CaGe2O5 in P-1, substitutional tantalum on the calcium site (Ta_Ca), 1 in 4 by GGA-PBEsol → substitution energy 4.60 eV
Cd3PbSe3Te in Pmm2, substitutional iodine on the tellurium site (I_Te), 1 in 4 by HSE06 hybrid DFT → substitution energy 1.11 eV
Cu2Sb-type manganese aluminum germanide, substitutional ruthenium on the manganese site (Ru_Mn), 1 in 8 by HSE06 hybrid DFT (remark: doubtful: it includes the strain energy of another functional's geometry) → substitution energy -1.42 eV
TaZrK2O6 in Fm-3m, substitutional hafnium on the zirconium site (Hf_Zr), 1 in 4 by OFR2 (remark: doubtful: it includes the strain energy of another functional's geometry) → substitution energy -0.43 eV
InPd2Sb in P-6m2, substitutional tin on the indium site (Sn_In), 1 in 8 by PET-MAD-S 1.6 (machine-learned potential) → substitution energy 0.05 eV
Hf3TaMn4 in P4/mmm, Nb substituting for Ta, 1 in 4 by GGA-PBEsol → substitution energy 0.22 eV
Ga2Rh3Ca in P6/mmm, substitutional zinc on the gallium site (Zn_Ga), 1 in 12 by r²SCAN+SOC (remark: doubtful: it includes the strain energy of another functional's geometry) → substitution energy 0.92 eV
infinite-layer CuCaO2, substitutional ruthenium on the copper site (Ru_Cu), 1 in 8 by MACE-MPA-0 (machine-learned potential) → substitution energy 0.98 eV